compound & space group & system & functional & result \\
\hline
AgZn2AlSe4 & I-42m, tetragonal & - & HSE & calculated E_g 2.16 eV \\
NaSrBO3 & P21/c & interstitial H & r2SCAN, against HSE06's band edges & donor CTL below the CB minimum 2.45 eV; acceptor level above the VBM 3.23 eV; deepest defect level measured from the nearest band edge 2.45 eV; E_f(H_i⁺) at the VBM referenced to H2(g) -1.39 eV \\
Mg2TiVRh4 & Fd-3m, cubic & - & GGA-PBEsol & crystal density 8.28 g/cc; ΔE vs. competing phases 43 meV/atom; Fermi-level density of states 0.77 per eV per atom \\
CrRe3N2 & Amm2, orthorhombic & compare: mixture & GGA-PBEsol & PBEsol equilibrium volume 10.72 Å3/atom; energy of formation ΔE_f (GGA-PBEsol) -0.313 eV per atom; largest atomic magnetic moment calculated with the PBEsol functional 0.00 μB \\